PET-MAD-S 1.6 (machine-learned potential) predicts that Nb9 Se5 Te1 (Fmm2, No. 42) (remark: doubtful: it includes the strain energy of another functional's geometry) has a mixing energy relative to Nb$_3$Te$_2$ and Nb$_3$Se$_2$ in the I4/mmm structure of 1.055 meV/atom.